Calculated properties

film of a-Ta₀.₅Y₀.₅O₁.₂₂N₀.₅₂ on GaN by r2SCAN meta-GGA (remark: a learned potential made the glass) → density of the dielectric 6.876 g/cm^3, high-frequency dielectric constant of the insulator 4.830
film of a-Tm₂O₃ on GaN by r2SCAN meta-GGA (remark: a learned potential made the glass) → density of the dielectric 8.942 g/cm^3, high-frequency dielectric constant of the insulator 3.737
film of a-MgZrO₃ on 4H-SiC by r2SCAN meta-GGA (remark: a learned potential made the glass) → density of the dielectric 4.395 g/cm^3, high-frequency dielectric constant of the insulator 3.787
film of a-Ge₀.₉In₀.₁O₁.₉₅ on InGaP₂ by r2SCAN meta-GGA (remark: a learned potential made the glass; this method failed its lab check) → density of the dielectric 3.791 g/cm^3, high-frequency dielectric constant of the insulator 2.655
film of a-Zn₀.₉Hf₀.₁O₁.₁ on Ge by r2SCAN meta-GGA (remark: a learned potential made the glass; this method failed its lab check) → density of the dielectric 5.945 g/cm^3, high-frequency dielectric constant of the insulator 4.163
film of a-Al₀.₅La₀.₅O₁.₂₉N₀.₁₄ on GaN by r2SCAN meta-GGA (remark: a learned potential made the glass) → density of the dielectric 4.866 g/cm^3, high-frequency dielectric constant of the insulator 3.644
amorphous La0.9B0.1O1.5 on GaN by r2SCAN meta-GGA (remark: a learned potential made the glass) → density of the dielectric 5.810 g/cm^3, high-frequency dielectric constant of the insulator 3.988
film of a-Er₀.₆Al₀.₄O₁.₀₉N₀.₂₇ on GaN by r2SCAN meta-GGA (remark: a learned potential made the glass) → density of the dielectric 6.929 g/cm^3, high-frequency dielectric constant of the insulator 3.832
amorphous B0.7Ga0.3O1.5 on monolayer MoS2 by r2SCAN meta-GGA (remark: a learned potential made the glass; this method failed its lab check) → density of the dielectric 2.505 g/cm^3, high-frequency dielectric constant of the insulator 2.291
film of a-Si₂Ta₂O₉ on Si₃Ge by r2SCAN meta-GGA (remark: a learned potential made the glass; this method failed its lab check) → density of the dielectric 4.570 g/cm^3, high-frequency dielectric constant of the insulator 2.940
film of a-Mg₂Y₂O₅ on GaN by r2SCAN meta-GGA (remark: a learned potential made the glass) → density of the dielectric 4.183 g/cm^3, high-frequency dielectric constant of the insulator 3.437
amorphous Ta2Zr2O9 on 4H-SiC by r2SCAN meta-GGA (remark: a learned potential made the glass) → density of the dielectric 6.254 g/cm^3, high-frequency dielectric constant of the insulator 4.120